Li$_3$Cu$_4$NbO$_8$ in C2/m, +2.4% strain applied along the [001] axis by MACE-MPA-0 (machine-learned potential) => volume 10.2 Å³/atom
In$_6$N$_2$As$_3$Sb in P3m1, -2% strain applied along the [11-20] axis by PET-OMat-S (machine-learned potential) => volume 25.6 Å³/atom